{"formula": "Na2TaNbO6", "sg": "R3", "xc": "MACE-MPA-0 (machine-learned potential)", "volume [Å³ per atom]": 12.4}
{"formula": "SnSO5", "sg": "C2/c", "xc": "MACE-MPA-0 (machine-learned potential)", "volume [Å³ per atom]": 13.9}
{"formula": "tetragonal LaCuIn3", "sg": "I4mm", "xc": "PET-OMAD-S (machine-learned potential)", "volume [Å³ per atom]": 23.3}
{"formula": "In4Nb2VPO16", "sg": "Imm2", "xc": "PET-MAD-S 1.6+D3(BJ) (machine-learned potential)", "volume [Å³ per atom]": 13.6}
{"formula": "FeCo4NiPd2", "sg": "Cm", "xc": "DFT-PBEsol", "volume [Å³ per atom]": 11.7}
{"formula": "tetragonal HoAu2Si2", "sg": "I4/mmm", "xc": "DFT-PBEsol", "volume [Å³ per atom]": 18.1}
{"formula": "orthorhombic WPt3", "sg": "Pmmn", "xc": "DFT-PBEsol", "volume [Å³ per atom]": 15.0}
{"formula": "tetragonal FrNaH2", "sg": "P4/nmm", "xc": "DFT-PBEsol", "volume [Å³ per atom]": 22.5}
{"formula": "monoclinic LuScMn2Fe2C4", "sg": "C2", "xc": "MACE-MPA-0 (machine-learned potential)", "volume [Å³ per atom]": 10.8}
{"formula": "monoclinic CsKLiSb", "sg": "P21/m", "xc": "DFT-PBEsol", "volume [Å³ per atom]": 37.6}
{"formula": "InPd4Bi2Sb", "sg": "Imm2", "xc": "N12", "volume [Å³ per atom]": 21.1}
{"formula": "monoclinic NaLiTiCrSe4", "sg": "P2/m", "xc": "DFT-r2SCAN", "volume [Å³ per atom]": 20.0}